Compound	Space group	Case	Functional	Remark	Result
D019 WIr3	#194	rhenium-for-tungsten substitution, on 1 of 6 sublattice sites	r2SCAN	-	density of states within about 0.4 eV of the Fermi energy 0.599 states/eV per atom
TiNbCoRu	#74	-	PBEsol	-	density of states within about 0.4 eV of the Fermi energy 0.844 states/eV per atom; spin polarisation near the Fermi level 15.98 %; largest atomic spin magnetic moment 1.237 μB; formation energy referenced to the P4/mmm phases of TiNbRu2 and TiNbCo2 4.137 meV atom⁻¹
MoW2N3	#155	-	r2SCAN	-	density of states within about 0.4 eV of the Fermi energy 0.532 states/eV per atom
ordered Ga0.5Al0.5P0.25Sb0.75	#160	neutral phosphorus on the gallium site (next to 3 P and 1 Sb), supercell of 32 atoms	PBEsol	-	density of states within about 0.4 eV of the Fermi energy 0.085 states/eV per atom
LiAlNi4Se8	#119	neutral nickel vacancy defect, supercell of 28 atoms	r2SCAN	-	density of states within about 0.4 eV of the Fermi energy 0.625 states/eV per atom
A15 Zr3Au	#223	neutral zirconium vacancy defect, supercell of 32 atoms	PBEsol	doubtful: the average over energy may be far from the value at the Fermi level itself, and can even change the other way	density of states within about 0.4 eV of the Fermi energy 1.040 states/eV per atom
Hf2ReIr	#225	neutral oxygen at an interstitial site, supercell of 32 atoms	PBEsol	-	density of states within about 0.4 eV of the Fermi energy 0.253 states/eV per atom
Al3Ni2	#166	-	PBE	-	density of states within about 0.4 eV of the Fermi energy 0.695 states/eV per atom
Nb3Al5	Pmmm	-	PBEsol	-	density of states within about 0.4 eV of the Fermi energy 0.524 states/eV per atom
tungsten digermanide (WGe2)	#139	tin-for-germanium substitution, on 1 of 18 sublattice sites	PBEsol	-	density of states within about 0.4 eV of the Fermi energy 0.276 states/eV per atom
Mg3Li2Au	#164	-	PBEsol	-	density of states within about 0.4 eV of the Fermi energy 0.338 states/eV per atom
ordered Nb2Si0.5GeSn1.5	#44	-	RPBE	-	density of states within about 0.4 eV of the Fermi energy 0.668 states/eV per atom
ordered Sn0.5Ge0.25Si0.25	#156	-	RPBE	-	density of states within about 0.4 eV of the Fermi energy 0.129 states/eV per atom
TaWMo2	Fm-3m	Hf substituting for Mo, 1 in 16	PBEsol	-	density of states within about 0.4 eV of the Fermi energy 0.513 states/eV per atom
Au3Ag5	#187	neutral silver vacancy defect (site 2 of 3), supercell of 24 atoms	r2SCAN	-	density of states within about 0.4 eV of the Fermi energy 0.276 states/eV per atom
L12 Mg3Sn	-	-	WC	doubtful	density of states within about 0.4 eV of the Fermi energy 0.431 states/eV per atom
TiPt3SSe7	#6	tellurium-for-selenium substitution (site 2 of 7), on 1 of 14 sublattice sites	PBE+D3(BJ)	doubtful: it relaxed to a cell whose proportions differ from the given one's by over 8%	density of states within about 0.4 eV of the Fermi energy 0.249 states/eV per atom
MnP-type platinum silicide	-	(010) facet, film thickness 5.5 Å	AM05	doubtful: the result may have an error that comes from the set-up or the analysis	density of states within about 0.4 eV of the Fermi energy 0.464 states/eV per atom
Sn3Ge8C	#6	neutral hydrogen at an interstitial site, supercell of 24 atoms	LDA	-	density of states within about 0.4 eV of the Fermi energy 0.180 states/eV per atom
TaMoSe4	-	neutral tantalum vacancy defect in a sheet, supercell of 36 atoms	PBE	-	density of states within about 0.4 eV of the Fermi energy 0.400 states/eV per atom
TiMoS4	#187	neutral molybdenum on the titanium site, supercell of 24 atoms	revPBE	-	density of states within about 0.4 eV of the Fermi energy 0.335 states/eV per atom
Ta2NbC3	#164	neutral carbon vacancy defect (next to 6 Ta), supercell of 24 atoms	PBEsol	-	density of states within about 0.4 eV of the Fermi energy 0.361 states/eV per atom
Hf5Zr2N7	#166	-	r2SCAN	-	density of states within about 0.4 eV of the Fermi energy 0.302 states/eV per atom
ordered Ta0.5Nb0.5S4	#89	selenium-for-sulfur substitution, 6.25% Se doping	r2SCAN	-	density of states within about 0.4 eV of the Fermi energy 0.219 states/eV per atom
InVC2	#156	nitrogen-for-carbon substitution (next to 1 V), 6.25% N doping	PBE	doubtful	density of states within about 0.4 eV of the Fermi energy 0.434 states/eV per atom; spin polarisation near the Fermi level 15.53 %
CoNi4Si10	#71	indium-for-silicon substitution (next to 2 Co, 2 Ni and 6 Si), 5% In doping	PBE	doubtful: the average over energy may be far from the value at the Fermi level itself, and can even change the other way	density of states within about 0.4 eV of the Fermi energy 0.241 states/eV per atom
Ti3Ta3Al2C4	#156	-	r2SCAN+D3(BJ)-ATM	-	density of states within about 0.4 eV of the Fermi energy 0.329 states/eV per atom
Ba2CuO2Se	#123	chlorine-for-oxygen substitution, on 1 of 8 sublattice sites	PBE	doubtful	density of states within about 0.4 eV of the Fermi energy 0.174 states/eV per atom
ordered ReS1.25Se0.75	#6	-	PBE+D3(BJ)	-	density of states within about 0.4 eV of the Fermi energy 0.298 states/eV per atom
α-tin	#227	neutral copper at an interstitial site, supercell of 32 atoms	vdW-DF2	-	density of states within about 0.4 eV of the Fermi energy 0.203 states/eV per atom
Co9Pd5	P3m1	-	PBEsol	-	density of states within about 0.4 eV of the Fermi energy 0.989 states/eV per atom; spin polarisation near the Fermi level -60.52 %; largest atomic spin magnetic moment 1.921 μB
nickel(II) sulfide (NiS)	#164	selenium-for-sulfur substitution, on 1 of 18 sublattice sites	r2SCAN	-	density of states within about 0.4 eV of the Fermi energy 0.713 states/eV per atom